RPBE//r2SCAN+rVV10 run on dimer-reconstructed Si(100)-(2×1) surface with each dimer atom capped by one H, etch step (*O)(*Si)(*SiH)SiF + HF(g) → (*O)(*Si)SiF2 + *SiH2 (HF breaking the Si-Si dimer bond; O inserted in one of its back bonds), surface area of 1.18 nm² per cell (remark: not checked against measurements) finished: adsorption energy before reaction (negative if bound) = -0.06 eV, reaction energy (from the separated reactants to the product) = -1.31 eV